Task: estimate the LDA on r2SCAN+rVV10 geometries result for a short-circuited MIM structure (insulator: wurtzite AlN(0001), electrodes: IrAl(110)) (8-cation-plane slab, IrAl in the CsCl structure epitaxially strained to the slab, atomically abrupt contacts, no domain walls) (remark: not checked against measurements; the electrode is strained by up to 5.8%; sensitive to the k-mesh).
Answer: out-of-plane E-field in the film (negative if depolarizing) -0.1 MV/cm

Q: What does RPBE on r2SCAN+rVV10 geometries give for an MFM capacitor of tetragonal (P4mm) KNbO₃ (001) with its Ir-terminated IrAl(001) top and bottom electrodes shorted (abrupt interfaces, CsCl-type IrAl strained to match a single-domain, KO-terminated film of 17 cation planes) (remark: not checked against measurements; the electrode is strained by up to 6.1%; sensitive to the k-mesh; carriers spilled into the film in r2SCAN+rVV10, so barriers and fields reflect a pinned band edge, not the interface)?
A: The out-of-plane E-field in the film (negative if depolarizing) is -2.3 MV/cm.

Task: estimate the RPBE on r2SCAN+rVV10 geometries result for a shorted capacitor of wurtzite Al0.67Sc0.33N (0001) between Ti-ended TiN(111) electrodes (8 cation planes thick, ordered alloy with zigzag chains of the rarer cation, rock-salt TiN strained to fit the film, abrupt single-domain model) (remark: not checked against measurements; the electrode is strained by up to 5.6%).
Answer: out-of-plane E-field in the film (negative if depolarizing) 5.6 MV/cm

Q: What does RPBE on r2SCAN+rVV10 geometries give for a wurtzite Ga₀.₆₇Sc₀.₃₃N(0001) capacitor with short-circuited Al(111) electrodes (8 cation planes thick, ordered alloy with zigzag chains of the rarer cation, fcc Al strained to fit the film, single domain) (remark: not checked against measurements; an electrode reconstructed; an interface reacted)?
A: The out-of-plane E-field in the film (negative if depolarizing) is 1.3 MV/cm.